We ran DFT-r2SCAN on In2Ga2AsSc3N8 [Pm, #6] (remark: doubtful: the cell and its end members may not have kept one structure) and found that its ΔE_mix vs. Pm In2Ga3Sc3N8 and Pm In2As3Sc3N8 is 52.61 meV per atom.